First-principles data

With r²SCAN+rVV10, we obtain for LiCuGa2Te4 (I-4) a compression modulus of 44 GPa.
With DFT (r2SCAN), we obtain for YNiAl4Ge2 (R-3m) a compression modulus of 95 GPa.